DFT results

V2SiSb3 (space group P-4m2)
functional: r²SCAN
ρ_calc: 7.407 g/cm^3
mean nearest-neighbour distance: 2.744 Å
cell parameter a: 3.771 Å
lattice parameter c: 7.807 Å
⟨dNN⟩ (V site, 9-fold coordination): 2.795 Å

TaZr2W3C3 (space group P3m1)
functional: PBEsol
lowest ω_opt(Γ) (< 0 if imaginary): 38.90 cm-1
phonon-limited basal-plane resistivity at 300 K: 30.59 uOhm cm
phonon-limited electrical resistivity ρc at 300 K: 49.88 uOhm cm
EPC constant λ: 0.428
electronic mean free path at T = 300 K: 5.868 nm

BaSnS2 (space group Pm)
functional: PBEsol
formation energy from the elements: -1.36 eV per atom

Cd3Mg2S2Te3 (space group Imm2, #44)
functional: GW (G0W0@HSE06)
computed band gap: 2.22 eV

NiZnTe (space group F-43m)
functional: WC
computed band gap: 0.00 eV

In2Ir (space group Fm-3m, #225)
functional: r²SCAN
bulk modulus B0: 121 GPa

Ga5PAsSb3 (space group R3m, #160), biaxial ε∥ = -1.6%, (10-10) plane
functional: PET-OMAD-S (machine-learned potential)
strain energy: 4.577 meV atom⁻¹
average of the two in-plane principal stresses (tension taken as positive): -1.824 GPa

Sr3Ba3P3ICl2 (space group Cm, #8), -3.6% biaxial strain parallel to (001), zero out-of-plane strain
functional: r²SCAN
strain energy: 23.40 meV atom⁻¹
average of the two in-plane principal stresses (tension taken as positive): -3.229 GPa

TaLiNaCsS4 (space group I-4, #82), at 2 gigapascals
functional: HSE06
computed minimum vertical band gap: 3.613 eV

BaSrZn2SiGa (space group P3m1), on the lattice of BaSrZn2SiSn
functional: r2SCAN+SOC
electronic density of states near the Fermi level (within about 0.2 eV): 0.629 states/eV per atom

Hf3CdN4 (space group Pm-3m, #221)
functional: PBEsol
remark: without LO-TO splitting
highest Γ-point phonon frequency: 543 cm-1

TiGe (space group Imm2), on the lattice of SnGe
functional: HSE06
net magnetization: 0.75 μB/atom

Au2Cs3I (space group P4/mmm, #123)
functional: r²SCAN
remark: without LO-TO splitting
highest Γ-point phonon frequency: 80 cm-1

SnHg2SiAs4 (space group I-4, #82), biaxial ε∥ = +2%, (001) plane
functional: SG4
strain energy: 4.290 meV atom⁻¹
average of the two in-plane principal stresses (tension taken as positive): 1.302 GPa

PtMn2Ge (space group P4/mmm, #123)
functional: MS-B86bl
average volume per atom: 13.5 Å^3/atom

AgPd3Ca2 (space group R-3m, #166)
functional: r²SCAN
phonon-limited basal-plane resistivity at 300 K: 11.02 uOhm cm
phonon-limited electrical resistivity ρc at 300 K: 8.870 uOhm cm
EPC constant λ: 0.160
electronic mean free path at T = 300 K: 17.42 nm

InAuPd4 (space group C2/m, #12)
functional: HSE06
formation energy from the elements: -0.46 eV per atom

Al2AuPdTa2 (space group C2/m, #12)
functional: SevenNet-l3i5 (machine-learned potential)
GH: 62.94 GPa
Hill-averaged Young's modulus: 169.1 GPa
Poisson's ratio (Voigt–Reuss–Hill average): 0.344
speed of sound (longitudinal, polycrystalline): 4.663 km/s
vt (polycrystal): 2.277 km/s
ΘD (elastic): 299.7 K

GaLuF6 (space group R-3, #148)
functional: PBEsol
remark: without LO-TO splitting
highest Γ-point phonon frequency: 635 cm-1

PtHg2Zn3 (space group P4/mmm)
functional: PBEsol
electronic density of states near the Fermi level (within about 0.2 eV): 0.288 states/eV per atom
second-order elastic constant C11: 131.1 GPa
second-order elastic constant C12: 70.74 GPa
second-order elastic constant C13: 84.32 GPa
second-order elastic constant C33: 106.9 GPa
second-order elastic constant C44: -10.21 GPa

MgSn2 (space group R32)
functional: HSE06
remark: doubtful: it includes the strain energy of another functional's geometry
formation energy from the elements: 0.05 eV per atom

MgSr2Te3 (space group P-3m1, #164)
functional: PET-OMat-S (machine-learned potential)
average volume per atom: 34.0 Å^3/atom

TiHf2Te6 (space group P-3m1, #164), biaxial ε∥ = +1%, (0001) plane
functional: r2SCAN-L
electronic density of states near the Fermi level (within about 0.2 eV): 0.293 states/eV per atom

CsF2 (space group I4/mmm, #139), +1.8% shear deformation between [110] and [001]
functional: PET-OMAD-S (machine-learned potential)
lowest ω_opt(Γ) (< 0 if imaginary): 115.4 cm-1

AuNiTaTi (space group P4mm, #99)
functional: r²SCAN
in-plane ρ0 × λ (⊥ c): 10.84 10⁻¹⁶ Ω m²
product of resistivity and electron mean free path along the c direction: 22.14 10⁻¹⁶ Ω m²

Zn5MgTe6 (space group P3m1, #156), +1.6% biaxial strain parallel to (10-10), zero out-of-plane strain
functional: PBEsol
remark: doubtful
mean electronic dielectric constant ε∞: 8.450
orientationally averaged refractive index in the long-wavelength limit: 2.907

Tl2SrSb2 (space group R-3m, #166)
functional: HSE06
electronic density of states near the Fermi level (within about 0.2 eV): 0.090 states/eV per atom

ScNi5Al4 (space group P4/mmm)
functional: PBEsol
ρ(300 K): 9.7 uOhm cm

MnCaF6 (space group R-3, #148), biaxial ε∥ = +1.5%, (0001) plane
functional: r2SCAN+rVV10
remark: doubtful: it relaxed to a cell whose proportions differ from the given one's by over 8%
largest local magnetic moment (spin contribution): 2.568 Bohr magnetons
strain energy: 0.590 meV atom⁻¹
average of the two in-plane principal stresses (tension taken as positive): 0.537 GPa

Sn2PtS3Se3 (space group P3m1)
functional: mTASK
hole effective mass (harmonic mean over directions): 1.317 m_0

Hf3CB2 (space group I4/mmm, #139)
functional: PBEsol
electronic density of states near the Fermi level (within about 0.2 eV): 0.406 states/eV per atom
GH: 120.6 GPa
Hill-averaged Young's modulus: 300.9 GPa
second-order elastic constant C11: 343.6 GPa
second-order elastic constant C12: 169.2 GPa
second-order elastic constant C13: 77.06 GPa

SrBa3 (space group P4/mmm, #123)
functional: PET-MAD-S 1.6 (machine-learned potential)
formation energy from the elements: 0.00 eV per atom